Calculated properties

When the reaction SiMe3Cl → SiMe3* + Cl* (SiMe3Cl = chlorotrimethylsilane) on a-HfO2 with an OH site density of 6.7 sites/nm² (simulation cell cross-section 1.19 nm²) is calculated with rev-vdW-DF2//r2SCAN+rVV10 (remark: r2SCAN+rVV10 missed its lab check on barriers; a lower path may exist; one patch of a glass that a learned potential made), the activation barrier from the adsorbed state is 0.99 eV and the transition-state level, with the zero of energy at the separated reactants is 0.27 eV. We ran HISS on C on Si's site near the interface of nitrided SiO2 on 4H-SiC(11-20) (2.3 Å into the 4H-SiC from interface 2, at a site bonded to 3 C + 1 N) (remark: one site in one model; the same calculation in HSE06 missed its lab check) and found that its Hubbard U of the defect level, U_eff, with q = 0 as the middle charge state is 3.61 eV and its Hubbard U of the defect level, U_eff, with q = -1 as the middle charge state is 0.26 eV. When an isolated slab with 6 metal-atom layers built from bulk P42/nmc HfO2 in the (101) orientation (indexed on a 3.6 × 3.6 × 5.2 Å cell, bare, doped with 1 Al for Hf and 1 F for O per 45 Å² cell, dopants in the outermost cation layer) is calculated with one-shot HSE06 on r2SCAN+rVV10 orbitals and geometries (remark: not checked against measurements; the doped film is only metastable; the k-mesh can miss a band edge), the ionisation energy at the face closer to the dopants is 8.02 eV, the energy from the valence band maximum to the vacuum level at the far face is 7.91 eV, the χ (dopant-side surface) is 2.01 eV, the far-side electron affinity is 1.90 eV and the calculated electronic band gap (counting any surface states) is 6.01 eV. When a Zn-on-Si substitution in α-quartz silicon dioxide (P3221) (total magnetic moment 1 μB for q = +1 and 0 μB for q = 0, metastable configuration at q = +1) is calculated with HSE06 (remark: it has rearranged away from the named sites; the same atoms are lower as another defect; such energies were too low in their lab check), the vertical emission energy for recombination of a conduction band electron with the defect in charge state +1 is 5.33 eV and the vertical photoionisation energy for hole release from charge state +1 is 2.49 eV. We ran r2SCAN on Li on Zn's site next to Sn on Ga's site in InGaZnO4 (P2/m) (Ga and Zn ordered in rows, charge 0) (remark: such values missed their lab check) and found that its initial-state shift in O 1s core-electron binding energy (ΔCEBE) from its perfect-crystal value, for a single atom 1.3 Å from the defect center is 0.20 eV, its initial-state shift in O 1s core-electron binding energy (ΔCEBE) from its perfect-crystal value, for a single atom 1.5 Å from the defect center is 0.12 eV, its initial-state shift in O 1s core-electron binding energy (ΔCEBE) from its perfect-crystal value, for a single atom 2.6 Å from the defect center is -0.50 eV, its initial-state O 1s BE shift vs. pristine bulk (one atom at 2.8 Å from the defect center, lower-valued of 2 distinct environments there) is -0.57 eV, its initial-state ΔE_B(O 1s) w.r.t. perfect crystal (one atom at r = 2.8 Å from defect center, higher-valued of 2 site types at this r) is 0.34 eV and its initial-state shift in O 1s core-electron binding energy (ΔCEBE) from its perfect-crystal value, for a single atom 2.9 Å from the defect center is 0.43 eV. We ran TASK on r2SCAN geometries on heavily Hf-doped ZnO (P6₃mc) at a doping level of 8.8×10²⁰ cm⁻³ (2.08% of Zn replaced) (periodic charge-neutral doping, pristine r2SCAN lattice constants, SOC not included) (remark: not checked against measurements) and found that its height of the Fermi level above the conduction band bottom is 1.392 eV. When rock-salt MgO with 3 Be for Mg in 16 formula units (one quasi-random cell, stress-free, space group P1, pseudocubic axes a ≤ b ≤ c) is calculated with PBEsol (remark: not checked against measurements; includes local shifts around the defects), the site-averaged Mg polar displacement δ_a is 0.020 Å, the average polar displacement of Mg along b is 0.016 Å, the site-averaged Mg polar displacement δ_c is 0.044 Å and the polarization P from ionic displacements and formal charges is 22.5 μC cm⁻². We ran r2SCAN-D4/SMD//B3LYP-D4 on the aqueous cleavage of the Si-C bond of SiF-CH2 at a corner of the cage Si4(CH2)6, whose other corners bear H (a cluster model of SiC) by OH⁻ (with 3 extra explicit water molecules and 1 M etchant, via an associative route) (remark: this method missed its lab check; the change with temperature is unreliable) and found that its log10 of the Eyring rate constant per bond (s⁻¹) at 80 °C and 1 M etchant is -5.8. We ran rev-vdW-DF2//r2SCAN+rVV10 on the removal of one surface atom as Ir(g) on initially clean Ir(111) after adsorption of 15.7 S atoms per nm² (0.76 nm^2 surface supercell) (remark: not checked against measurements; a rebuilt layer, which a real surface needn't reach; an upper bound) and found that its minimum removal energy over the sites sampled, any ligands coming from the surface is 7.77 eV. When the reaction Al-N + NH3 → Al-NH2 + H-N of one molecule with one Al-N bond in glassy AlN (at one 2.06 Å bond picked as typical, with the attacked Al bonded to 4 N, and the leaving N to 5 Al at angles of 90°, 96°, 110° and 154° to the bond) is calculated with r2SCAN on r2SCAN+rVV10 geometries (remark: the same calculation in r2SCAN+rVV10 missed its lab check on reaction energies; a learned potential made the glass; other bonds change too; the search is unsure in glasses with a metal; the molecule falls apart with no barrier; includes a lasting rearrangement of the glass), the energy change on reaction, starting from the free gas and the gas-free glass (negative when favoured) is 3.28 eV. When Cu on Ti's site in TiSi (Pnma) is calculated with r2SCAN (remark: not checked against measurements), the formation energy above that of the most favorable Cu site, at the Ti-rich extreme where the formation energy of a native defect falls to zero is 4.58 eV, the formation energy above that of the most favorable Cu site, at the Si-rich extreme where the formation energy of a native defect falls to zero is 0.00 eV and the formation energy relative to the most stable Cu site, at the midpoint of the chemical potential range is 1.07 eV. We ran transition-state theory on PBE0-D3(BJ) on the gas-phase reaction CoI2 + SiH4 → CoHI + SiH3I (remark: not checked against measurements; the saddle lies below the separated products; spin-orbit coupling is treated only roughly; oxidative addition wasn't searched) and found that its decadic logarithm of the rate per molecule (s⁻¹) at T = 200 °C with 100 Pa of the co-reactant is -3.6, its decadic logarithm of the rate per molecule (s⁻¹) at T = 300 °C with 100 Pa of the co-reactant is -2.2 and its decadic logarithm of the rate per molecule (s⁻¹) at T = 400 °C with 100 Pa of the co-reactant is -1.3. When interstitial O in trinickel aluminide (Pm-3m) (P_O2 = 1 bar, solid solution only, compounds not considered) is calculated with r2SCAN+rVV10 on rescaled r2SCAN geometries (remark: not checked against measurements; run without spin, though r2SCAN would give the crystal moments), the log₁₀ c_eq (dissolved O atoms per host atom, T = 800 °C) is -2.5. When the reaction Ru(tmm)(CO)3 → Ru(tmm)(CO)2* + CO (Ru(tmm)(CO)3 = tricarbonyl(trimethylenemethane)ruthenium) at a full inhibitor layer of butanoic acid (bound by nPrCOOH + NH2* → C4H7O2* + NH3; 4.3 per nm²) on amorphous Si3N4 film surface with NH2 and NH site densities of 4.3 and 4.3 nm⁻², respectively (simulation cell cross-section 1.16 nm²) is calculated with r2SCAN+rVV10 (remark: not checked against measurements; from a constrained structure, not a true saddle; its edge-sharing tetrahedra may be unusually reactive; one patch of a glass that a learned potential made; the slab has a lower form), the transition-state level, with the zero of energy at the separated reactants is 2.98 eV, the activation barrier from the adsorbed state is 3.53 eV and the increase in TS energy caused by the inhibitor, relative to the uninhibited surface, each at its best site is 2.06 eV. We ran HISS on Si dangling bond back-bonded to two N and one O near the Si4O5N2/Si(001) interface (1.9 Å into the amorphous Si4O5N2 from interface 1, total charge 0, reaction: Si-H + HF → Si-F + H2) (remark: one path at one site in one model; not checked against measurements) and found that its E_IS − [E(neutral passivated site) + E(HF, gas)] is -0.26 eV, its transition-state energy E_TS referenced to the isolated neutral passivated dangling bond and HF(g) is 1.59 eV, its final-state energy minus the summed energies of the separate neutral passivated site and gas-phase HF molecule is -1.25 eV and its reaction energy from isolated reactants to isolated products is -1.25 eV. When a layer of adsorbed N atoms on Mo/Si-terminated tetragonal MoSi2(110) (cell cross-section 1.25 nm^2) is calculated with harmonic free energies on r2SCAN+rVV10//rev-vdW-DF2 (remark: not checked against measurements; rough, and ignores reactions; a lower bound, as no denser layer was counted), the equilibrium adsorbate coverage at 200 °C, p(N2) = 10 Pa is 2.4 per nm², the equilibrium adsorbate coverage at 300 °C, p(N2) = 10 Pa is 2.4 per nm² and the equilibrium adsorbate coverage at 400 °C, p(N2) = 10 Pa is 2.4 per nm².